{"compound": "Rh3Te4", "space_group": "C2/m", "system": "(001) surface, 5.9 Å film", "method": "AM05", "density of states within about 0.2 eV of the Fermi energy [states/eV per atom]": 0.876}
{"compound": "fcc Ir", "space_group": "Fm-3m", "system": "(001) face, 7.7 Å film", "method": "PBE", "density of states within about 0.2 eV of the Fermi energy [states/eV per atom]": 1.538}
{"compound": "hexagonal Al1 Ge1 Sr1", "space_group": "P-6m2", "system": "(11-20) face, 6.4 Å film", "method": "r²SCAN", "remark": "doubtful", "density of states within about 0.2 eV of the Fermi energy [states/eV per atom]": 0.381}
{"compound": "monoclinic C1 Mo1 W1", "space_group": "P21/c", "system": "(001) face, 6.0 Å film", "method": "PBEsol", "density of states within about 0.2 eV of the Fermi energy [states/eV per atom]": 0.728}
{"compound": "tetragonal Fe1 Se1", "space_group": "P4/nmm", "system": "two-dimensional (2D) nanosheet, 2 layers", "method": "rev-vdW-DF2", "remark": "doubtful", "density of states within about 0.2 eV of the Fermi energy [states/eV per atom]": 0.737}
{"compound": "trigonal Ga2 N1 P1", "space_group": "P3m1", "method": "PBE", "density of states within about 0.2 eV of the Fermi energy [states/eV per atom]": 0.084}
{"compound": "rhombohedral Co1 Pt1 Si4", "space_group": "R-3m", "system": "(11-20) face, 5.8 Å film", "method": "PBEsol", "density of states within about 0.2 eV of the Fermi energy [states/eV per atom]": 0.498}
{"compound": "epsilon-TaN", "space_group": "P-62m", "system": "(10-10) face, 15.1 Å film", "method": "AM05", "density of states within about 0.2 eV of the Fermi energy [states/eV per atom]": 0.350}
{"compound": "TiHfCN", "space_group": "P4/mmm", "method": "PBE", "density of states within about 0.2 eV of the Fermi energy [states/eV per atom]": 0.293, "mean Fermi velocity ⟨vF⟩ [10⁵ m/s]": 6.701}
{"compound": "TiAlAs", "space_group": "Fdd2", "method": "PBE", "density of states within about 0.2 eV of the Fermi energy [states/eV per atom]": 0.357}
{"compound": "rhombohedral C1 N1 Ti1 V1", "space_group": "R3m", "system": "(11-20) face, 4.4 Å film", "method": "PBEsol", "density of states within about 0.2 eV of the Fermi energy [states/eV per atom]": 0.527}
{"compound": "tetragonal Si2 Sn1", "space_group": "I41/amd", "method": "r²SCAN", "density of states within about 0.2 eV of the Fermi energy [states/eV per atom]": 0.296}
{"compound": "Cu", "system": "(001) slab, about 7 Å thick, with Al for the outermost Cu", "method": "r2SCAN+D3(BJ)", "density of states within about 0.2 eV of the Fermi energy [states/eV per atom]": 0.464}
{"compound": "body-centered tetragonal In", "system": "(100) face, 8.4 Å film", "method": "LDA", "remark": "doubtful", "density of states within about 0.2 eV of the Fermi energy [states/eV per atom]": 0.373}
{"compound": "trigonal Pd1 Te2", "space_group": "P-3m1", "method": "PBEsol", "density of states within about 0.2 eV of the Fermi energy [states/eV per atom]": 0.496, "mean Fermi velocity ⟨vF⟩ [10⁵ m/s]": 6.338}
{"compound": "monoclinic Nb1 Si6 W2", "space_group": "C2/m", "system": "(100) face, 16.0 Å film", "method": "optB88-vdW", "density of states within about 0.2 eV of the Fermi energy [states/eV per atom]": 0.429}